Q: What does PET-MAD-S 1.6 (machine-learned potential) give for ordered Sn0.125Ge0.75Si0.125 [P3m1] (pressure: 1.5 GPa) (remark: without LO-TO splitting)?
A: The ω_max(Γ) is 376 cm^-1.

Q: What does r²SCAN give for CdMg2O4Zn [P3m1]?
A: The calculated energy band gap is 1.5 eV.